Computed values

Crystal & Space group & Case & Theory & Remark & Result \\
\hline
AsGd4GeSe2 & P2/m, No. 10 & - & DFT-PBEsol & - & Gd-site bond length averaged over the 6 nearest neighbours 2.903 Å \\
IrAgCu2Al4 & P3m1 & -1.6% uniaxial strain along [0001] & DFT-PBEsol & - & cell volume per atom 14.8 A^3/atom \\
NiPtIn3 & P2/m & on the lattice of PtAuIn3 & mBEEF & - & calculated band gap 0.00 eV \\
MnRh4Zr5 & P4/mmm, No. 123 & keeping the Ti5MnRh4 lattice & DFT-HSE06 & - & density of states within about 0.2 eV of the Fermi energy 0.464 states/eV per atom \\
C5HfNbTa2Zr & Imm2, No. 44 & ε_biax = +3% in the (001) plane, all other strains zero & DFT-r2SCAN & - & average nearest-neighbour interatomic distance 2.288 Å; d_min(Ta–first shell) 2.266 Å; longest Ta bond length in the first coordination shell 2.340 Å \\
Nb2SeTe5Zr & P3m1, No. 156 & - & r2SCAN+D3(BJ) & - & calculated band gap 0.00 eV \\
UNi2In & Fm-3m & +3.6% biaxial strain in the (001) plane & DFT-HSE06 & doubtful: the cells may be in different spin or electronic states, so their differences needn't come from the stated change & density of states within about 0.2 eV of the Fermi energy 0.860 states/eV per atom; Fermi-surface average of v_F 2.864 10⁵ m/s; energy relative to the unstrained structure -6.734 meV per atom; avg. in-plane stress (+ = tension) 4.241 GPa \\
BeSe2Te3Zn4 & R3m, No. 160 & - & DFT-r2SCAN & - & directional harmonic mean hole mass ⟨1/m_h*⟩⁻¹ 0.316 m_0 \\